HSE06 predicts that Pb on the Sn site (Pb_{Sn}) in BaAuSn [P63/mmc] (1/8 substitution) has a density of states within about 0.4 eV of the Fermi energy of 0.746 states/eV per atom.

mBEEF predicts that a thin film exposing the (001) face of Hf4VC5 (~11 Å slab cut parallel to {100} of the cubic parent structure, with Ge occupying the outermost C sites) has a density of states within about 0.2 eV of the Fermi energy of 0.437 states/eV per atom.

r2SCAN gives Ir substituting for Co (site 2 of 3) in Sr2RuCo3Ge4 [C222] (1 in 9) an a-axis lattice constant of 5.783 angstrom, a lattice parameter b of 5.785 angstrom, a length of lattice vector c of 10.80 angstrom, an average distance from the dopant site to its 4 nearest neighbors of 2.427 angstrom and a volumetric strain based on volume per atom of 0.872 %.

HSE06 gives the Sc2AsS(11-20) surface [R-3m] (d_slab = 9.3 Å) (remark: doubtful: it includes the strain energy of another functional's geometry) an E_surf of 1.2 J/m^2.